Simulation summary

DFT (r2SCAN) run on a-InGaZnO4, O atom (bonded to 3 In and 1 Ga; 3.08 Å from the defect) at an O vacancy (charge 0; the missing O was bonded to 1 In, 1 Ga and 1 Zn; nearest metals Ga at 1.8 Å, In at 2.1 Å, Zn at 2.4 Å, Ga at 2.8 Å and Ga at 3.2 Å) (remark: not checked against measurements; a learned potential made the glass; it may ionize in a larger cell; with the core hole its sign may differ) finished: initial-state O 1s core-level binding energy shift relative to the O average in the defect-free film = 0.02 eV, change in the atom's initial-state O 1s binding energy on introducing the defect = 0.03 eV